Calculated properties

Ga5AlP4Bi2 in Pmm2; N12; V/N 23.3 Å^3/atom
Al2Zn4In in C2/m, No. 12; PET-OMAD-S (machine-learned potential) (remark: doubtful); bulk modulus B 68 GPa
Au2Ni2AsP in P4mm; DFT-PBEsol (remark: without LO-TO splitting); ω_max(Γ) 296 cm⁻¹
BaSr3Zn2 in P4mm; BEEF-vdW; E_form -0.18 eV atom⁻¹
La2GeMoO8 in I-4, +2.4% biaxial strain in the (001) plane; revM06; calculated lowest direct bandgap 6.124 eV
ZnPdMgSr in R3m, No. 160; AM05; E_form -0.37 eV atom⁻¹
PbS2 in I4/mcm, No. 140, +3.6% uniaxial strain along [100]; hybrid DFT (HSE06); V/N 23.9 Å^3/atom
Ti5Ta3 in P4/mmm, No. 123; DFT (r2SCAN); N(E) within ~0.2 eV of E_F 1.888 states/eV per atom
Ga3Al2P2Sb3 in R3m, +1% biaxial strain in the (0001) plane; DFT-PBEsol; lowest Γ-point phonon frequency excluding acoustic modes (imaginary reported as negative) 34.93 cm⁻¹
Zn4OTe3 in P-43m, +3% biaxial strain in the (001) plane, other dimensions held; PET-OMAD-S (machine-learned potential) (remark: without LO-TO splitting); ω_max(Γ) 303 cm⁻¹
Hf2PbCaO6 in Imm2, No. 44, +3% biaxial strain in the (100) plane; DFT-PBEsol (remark: doubtful: two programs disagree under PBEsol); strain energy 22.76 meV atom⁻¹
Al2NP in R3m; vdW-DF-C09 (remark: without LO-TO splitting); ω_max(Γ) 632 cm⁻¹